First-principles data

Fe₂ZrGe (Fm3̄m, #225); r2SCAN; iron 3d occupation number per atom 6.9; iron 3d band centre (filled states only, Fermi level at zero) -1.82 eV; zirconium 4d occupation number per atom 3.4; zirconium 4d band centre (filled states only, Fermi level at zero) -2.41 eV; germanium 4s occupation number per atom 1.4; germanium 4s band centre (filled states only, Fermi level at zero) -9.67 eV
Rb₃Ce₂HfSe₆ (C2/m, #12); r2SCAN+rVV10; selenium 4p occupation number per atom 4.8; selenium 4p band centre (filled states only, Fermi level at zero) -3.90 eV
YZrCu (Cmcm, #63); r2SCAN; yttrium 4d occupation number per atom 2.2; yttrium 4d band centre (filled states only, Fermi level at zero) -1.88 eV; zirconium 4d occupation number per atom 3.2; zirconium 4d band centre (filled states only, Fermi level at zero) -1.55 eV; copper 3d occupation number per atom 9.7; copper 3d band centre (filled states only, Fermi level at zero) -3.39 eV
CsAgScTe₃ (P2₁/m, #11); r2SCAN+rVV10; cesium 5p occupation number per atom 6.0; cesium 5p band centre (filled states only, Fermi level at zero) -8.51 eV; silver 4d occupation number per atom 9.8; silver 4d band centre (filled states only, Fermi level at zero) -4.08 eV; scandium 3d occupation number per atom 1.7; scandium 3d band centre (filled states only, Fermi level at zero) -1.74 eV
C2H18CoN2O12S2 (P-1); r2SCAN+U+rVV10; nitrogen 2p occupation number per atom 3.9; barycentre of the filled part of the N 2p band referenced to the valence band edge E_v -7.49 eV; hydrogen 1s occupation number per atom 0.5; barycentre of the filled part of the H 1s band referenced to the valence band edge E_v -7.00 eV; cobalt 3d occupation number per atom 7.2; barycentre of the filled part of the Co 3d band referenced to the valence band edge E_v -2.10 eV
Rb₂MnZrS₄ (Fddd, #70); r2SCAN+rVV10; rubidium 4p occupation number per atom 6.0; barycentre of the filled part of the Rb 4p band referenced to the valence band edge E_v -10.67 eV; manganese 3d occupation number per atom 5.4; barycentre of the filled part of the Mn 3d band referenced to the valence band edge E_v -2.49 eV; zirconium 4d occupation number per atom 2.9; sulfur 3p occupation number per atom 4.9
Sr3In3Ga8 (Immm); r2SCAN; indium 5s occupation number per atom 1.2; indium 5s band centre (filled states only, Fermi level at zero) -5.12 eV; indium 5p occupation number per atom 2.0; indium 5p band centre (filled states only, Fermi level at zero) -3.13 eV; gallium 4s occupation number per atom 1.2; gallium 4s band centre (filled states only, Fermi level at zero) -6.31 eV
BaMg₃Pt (Pm3̄m, #221); r2SCAN; barium 5p occupation number per atom 6.0; barium 5p band centre (filled states only, Fermi level at zero) -14.21 eV; platinum 5d occupation number per atom 9.6; platinum 5d band centre (filled states only, Fermi level at zero) -3.33 eV
SrPtSn2 (P21/m); r2SCAN; platinum 5d occupation number per atom 9.1; platinum 5d band centre (filled states only, Fermi level at zero) -3.56 eV; tin 5s occupation number per atom 1.5; tin 5s band centre (filled states only, Fermi level at zero) -7.62 eV; tin 5p occupation number per atom 3.0; tin 5p band centre (filled states only, Fermi level at zero) -2.88 eV
Ge₃As₂Te₆ (R3̄m, #166); r2SCAN+rVV10; arsenic 4p occupation number per atom 3.0; barycentre of the filled part of the As 4p band referenced to the valence band edge E_v -4.37 eV; tellurium 5s occupation number per atom 1.8; barycentre of the filled part of the Te 5s band referenced to the valence band edge E_v -11.47 eV; tellurium 5p occupation number per atom 4.1; barycentre of the filled part of the Te 5p band referenced to the valence band edge E_v -3.10 eV
AcNBr (C2/m, #12); r2SCAN+rVV10; actinium 6d occupation number per atom 1.4; barycentre of the filled part of the Ac 6d band referenced to the valence band edge E_v -3.41 eV; actinium 5f occupation number per atom 0.5; barycentre of the filled part of the Ac 5f band referenced to the valence band edge E_v -2.73 eV; nitrogen 2p occupation number per atom 3.5; barycentre of the filled part of the N 2p band referenced to the valence band edge E_v -3.60 eV
Sr₂ZnGa₃ (Fmmm, #69); r2SCAN; zinc 3d occupation number per atom 10; zinc 3d band centre (filled states only, Fermi level at zero) -7.23 eV; gallium 4s occupation number per atom 1.3; gallium 4s band centre (filled states only, Fermi level at zero) -6.22 eV; gallium 4p occupation number per atom 2.8; gallium 4p band centre (filled states only, Fermi level at zero) -1.91 eV
Mg2NbBO6 (Pnma); r2SCAN; niobium 4d occupation number per atom 2.5; barycentre of the filled part of the Nb 4d band referenced to the valence band edge E_v -3.30 eV; boron 2p occupation number per atom 1.0; barycentre of the filled part of the B 2p band referenced to the valence band edge E_v -4.65 eV; oxygen 2p occupation number per atom 5.1; barycentre of the filled part of the O 2p band referenced to the valence band edge E_v -2.26 eV
CsRbPdSe₂ (Imm2, #44); r2SCAN+rVV10; cesium 5p occupation number per atom 6.0; barycentre of the filled part of the Cs 5p band referenced to the valence band edge E_v -8.70 eV; rubidium 4p occupation number per atom 6.0; barycentre of the filled part of the Rb 4p band referenced to the valence band edge E_v -11.50 eV; palladium 4d occupation number per atom 9.1; barycentre of the filled part of the Pd 4d band referenced to the valence band edge E_v -2.33 eV
MgZr₂Pd₂Zn₂ (C2/m, #12); r2SCAN; zirconium 4d occupation number per atom 3.3; zirconium 4d band centre (filled states only, Fermi level at zero) -1.99 eV; palladium 4d occupation number per atom 9.3; palladium 4d band centre (filled states only, Fermi level at zero) -3.75 eV; zinc 3d occupation number per atom 9.9; zinc 3d band centre (filled states only, Fermi level at zero) -7.39 eV
Rh₇Sn₃B₂ (Cmmm, #65); r2SCAN; rhodium 4d occupation number per atom 8.4; rhodium 4d band centre (filled states only, Fermi level at zero) -2.94 eV; tin 5s occupation number per atom 1.3; tin 5s band centre (filled states only, Fermi level at zero) -8.56 eV; tin 5p occupation number per atom 2.4; tin 5p band centre (filled states only, Fermi level at zero) -4.42 eV